DFT results

HSE06 gives half-Heusler LiMgBi (space group F-43m) a calculated E<sub>gap</sub> of 1.12 eV. As measured, it has a band gap of 0.4 eV (antifluorite type). HSE06 gives calcium zinc oxysulfide (space group P6<sub>3</sub>mc) a total magnetic moment per atom of 0.00 μB per atom. PBE gives YCr<sub>6</sub>Ge<sub>6</sub> (space group P6/mmm) a calculated density of 7.40 g/cm3, an energy relative to the most stable decomposition products of 25 meV atom⁻¹, a cohesive energy per atom of 4.14 eV/atom and a N(E<sub>F</sub>) of 0.81 per eV per atom. PBEsol gives TiVCo<sub>2</sub> (space group P3m1) a heat of formation of -0.32 eV/atom. r2SCAN predicts that GdCu3S3 (space group R-3) has a calculated density of 5.95 g/cm3, an energy relative to the most stable decomposition products of 2 meV atom⁻¹ and a cohesive energy per atom of 4.51 eV/atom. Experimentally, GdCu3S3 (monoclinic) has a density of 5.86 g/cm³ (pycnometric). r²SCAN+rVV10 gives BaH<sub>3</sub>BO<sub>4</sub> (space group P6<sub>3</sub>) a bulk modulus of 59 GPa. r2SCAN predicts that Ca2Ni12As7 (space group P-6) has a V/N of 13.6 Å3/atom. r²SCAN+U gives Cr<sub>5</sub>F<sub>12</sub> (space group C2/m) a heat of formation of -2.80 eV/atom. r²SCAN+rVV10 gives AgAsSe<sub>2</sub> (space group R3m) a total magnetic moment per atom of 0.00 μB per atom. r2SCAN gives Lu<sub>2</sub>NiSn<sub>6</sub> (space group Cmmm) a calculated density of 8.86 g/cm3, an energy relative to the most stable decomposition products of -5 meV atom⁻¹, a cohesive energy per atom of 4.05 eV/atom and a N(E<sub>F</sub>) of 0.31 per eV per atom. r²SCAN+rVV10 gives Li<sub>2</sub>MnBeP<sub>2</sub> (space group P4/nmm) a total magnetic moment per atom of 0.00 μB per atom. r²SCAN+rVV10 gives Rb<sub>5</sub>LiO<sub>2</sub>S (space group P4/mmm) a V/N of 29.6 Å3/atom.